Simulation summary

[r²SCAN+rVV10 with HSE06 band edges] indium tantalate (110) on barium orthotitanate (10-1): hole barrier from the film into the substrate = -0.111 eV, electron barrier from the substrate into the film = -0.516 eV
[HSE06 with spin–orbit coupling] gallium arsenide/In0.375Al0.3125Ga0.3125As0.625P0.375 heterojunction, (001) orientation, at the in-plane lattice constant of GaAs: electron barrier from the first layer into the second layer = 0.160 eV, hole barrier from the first layer into the second layer = 0.243 eV, theoretical energy gap of the first layer = 1.30 eV, theoretical energy gap of the second layer = 1.71 eV
[r²SCAN+rVV10 with HSE06 band edges] YMg(100)/tetragonal germanium dioxide (100) Schottky contact (remark: this method failed a lab check: a barrier's change between two metals on one substrate): n-type barrier height = -0.425 eV, p-type barrier height = 4.17 eV
[r²SCAN+rVV10 with HSE06 band edges] BaAg5(11-21)/Ba4Sb2O(001) Schottky contact (remark: this method failed a lab check: a barrier's change between two metals on one substrate): n-type barrier height = -0.176 eV, p-type barrier height = 1.13 eV
[r²SCAN+rVV10] P-6m2 NbN(10-11) on P63mc BeO(10-10), fit 2 (remark: this method failed a lab check: work of separation): ideal work of separation = 1.30 J m⁻²
[r²SCAN+rVV10] Au(111) on YF3(111) (β-YF3 structure) (remark: this method failed a lab check: a work of adhesion's change between two substrates): ideal work of separation = 0.490 J m⁻², W_adh (upper limit 2 × metal surface energy) = 0.486 J m⁻², equilibrium contact angle = 127 degrees
[r²SCAN+rVV10] Fm-3m Au(111) on P63/mmc Al5C3N(0001) (remark: this method failed a lab check: work of separation): ideal work of separation = 1.12 J m⁻²
[HSE06 with spin–orbit coupling] Ge/Si0.03125Ge0.84375Sn0.125 on Si0.03Ge0.97(001): electron barrier from the first layer into the second layer = -0.0524 eV, hole barrier from the first layer into the second layer = -0.230 eV, theoretical energy gap of the first layer = 0.715 eV, theoretical energy gap of the second layer = 0.432 eV
[HSE06 with r²SCAN's spin-orbit shift] molybdenum trioxide/phosphorene heterobilayer (remark: unreliable, as it has next to no gap): theoretical energy gap of the bottom layer = 1.55 eV, theoretical energy gap of the top layer = 3.04 eV
[r²SCAN+rVV10] Pd2Ge(10-10)/Cr3C(001): ideal work of separation = 4.19 J m⁻², shortest film–substrate distance = 2.41 Å, contact potential V_c = 0.239 eV
[r²SCAN+rVV10] P-3m1 Ta2C(01-11) on F-43m ZnS(110): shortest film–substrate distance = 2.13 Å, interfacial dipole shift = 0.189 eV
[r²SCAN+rVV10] barium orthovanadate (0001)/SrBiO3(011): ideal work of separation = 1.10 J m⁻², shortest film–substrate distance = 2.50 Å, interfacial dipole shift = -0.982 eV